amorphous InGaZnO4 (a-InGaZnO4), In atom (bonded to 6 O; 3.02 Å from the defect) at interstitial H (charge -1; as a hydroxyl; nearest metals Zn at 2.4 Å, Zn at 2.5 Å, Zn at 2.6 Å, In at 2.6 Å and Ga at 2.8 Å); r2SCAN meta-GGA (remark: not checked against measurements; a learned potential made the glass; it may ionize in a larger cell; metals trap two of the electrons, and in HSE06 such forms are almost never as stable as charge +1; without the cell's charged background, about 0.2 eV higher per unit of positive charge; with the core hole its sign may differ); initial-state In 1s binding-energy shift (relative to its element's mean in the defect-free film) -0.19 eV; initial-state In 1s binding-energy shift (relative to the same atom without the defect) -0.06 eV